{"formula": "C3MoTi3", "sg": "Cmcm", "xc": "GGA-PBEsol", "formation energy [eV per atom]": -0.74}
{"formula": "MgCd2S3", "sg": "Cmc21", "xc": "WC", "remark": "doubtful: it includes the strain energy of another functional's geometry", "formation energy [eV per atom]": -0.94}